Calculated properties

According to DD-PBE0 on HSE06 geometries, Fe_Si in zinc-blende Si0.5Ge0.5 (space group F-43m) (an ordered alloy, charge -1, spin 5/2, about Td symmetry, nucleus: Si with 4 Ge at 2.39 to 2.40 Å, 7.85 Å from the atom with the most spin, mean of 12 alike) (remark: the ground state is unsure) has a net spin within the atom's Voronoi cell of 0.010 electrons.

According to B2GP-PLYP-D3(BJ)//ωB97X-D3(BJ), gaseous La(CF3)2 (name: bis(trifluoromethyl)lanthanum) (remark: not checked against measurements; the neutral has a lower form; this method's vertical and adiabatic electronic energies are in an impossible order, so at least one is poor) has an EA_ad (rearranged anion structure) of 3.03 eV.

At the HSE06 level, the (C_O–Si_Hf) defect complex in monoclinic HfO2 (O site in a shell of 4 Hf, mean radius 2.20 Å, charge states 0 and -1 with net moments of 0 μB and 1 μB respectively) (remark: it has rearranged away from the named sites; one charge is never the lowest (negative U); a lower electronic state was found; one vibration describes it poorly; such values missed their lab check) shows a dimensionless Huang–Rhys coupling constant S for the defect relaxing in charge state 0 from its charge -1 geometry of 40, an effective mode energy in charge state 0, one-dimensional 0/-1 configuration coordinate of 49 meV and an effective mode energy in charge state -1, one-dimensional 0/-1 configuration coordinate of 35 meV.

According to PBEsol on HSE06 geometries, the (C_O–Li_Ga) defect complex in monoclinic Ga2O3 (charge +1, spin 1/2, on the Ga site with 6 O at a mean 2.00 Å and the O site with 4 Ga at a mean 2.01 Å, about Cs symmetry, nucleus: Ga with 3 O at 1.83 to 1.84 Å and 1 C at 2.01 Å, 2.01 Å from the atom with the most spin) (remark: this charge is never the stable one) has a ⁶⁹Ga quadrupolar coupling constant CQ of -21.8 MHz and a net spin within the atom's Voronoi cell of 0.044 electrons.

At the HSE06 level, the (Ca_Al–Ge_Al) defect complex in wurtzite AlN (most stable geometry for each charge state) (remark: not checked against measurements) shows a ΔE^f (q = 0, hydrostatic, ΔV/V0 = -1.5%) of 255 meV, a ΔE^f (q = 0, hydrostatic, ΔV/V0 = +1.5%) of -250 meV, a strain-induced shift in formation energy under -2% in-plane biaxial strain on (001), charge state q = 0 of 561 meV, a strain-induced shift in formation energy under +2% in-plane biaxial strain on (001), charge state q = 0 of -583 meV, a ΔE_form (-1% strain, uniaxial stress ∥ [100], q = 0, most stable orientation) of 94 meV and a ΔE_form (+1% strain, uniaxial stress ∥ [100], q = 0, most stable orientation) of -116 meV.

According to binary-encounter-Bethe (BEB) theory on G0W0 levels//ωB97X-D3(BJ), gaseous Ga(NCO) (name: (isocyanato)gallium) (remark: not checked against measurements) has a total electron-impact ionization cross section Q_ion(100 eV) of 7.99 Å², a total electron-impact ionization cross section Q_ion(200 eV) of 6.77 Å², a total electron-impact ionization cross section Q_ion(500 eV) of 4.33 Å² and a total electron-impact ionization cross section Q_ion(1000 eV) of 2.76 Å².

According to ωB97X-D3(BJ), the gas-phase ligand exchange NbH3Cl2 + BH3 → NbH4Cl + BH2Cl has a distance between the Nb and Cl atoms of the reacting bond in the first reactant of 2.26 angstrom, a Mayer bond order of the reacting Nb-Cl bond in the first reactant of 1.11, a Hirshfeld atomic charge on niobium in reactant 1 of 0.62 e, a r(B-H) for the reacting bond of reactant 2 of 1.20 angstrom, a Mayer bond order of the second reactant's reacting boron–hydrogen bond of 0.98 and a Hirshfeld (stockholder) charge of boron in the second reactant of 0.18 e.

At the RPBE//rev-vdW-DF2 level, the dissociation of adsorbed H2 into 2 adsorbed H on Si-terminated tetragonal MoSi2(112) precovered with Cl at 8.1 atoms/nm² (in-plane cell area 1.24 nm²) (remark: the layer has a lower arrangement that the search missed; the surface itself rearranges; counts from the reactant's rearranged layer; may include a further rebuilding of the surface; DFT didn't follow the whole path) shows a saddle-point energy with respect to the gaseous reactant of 1.19 eV.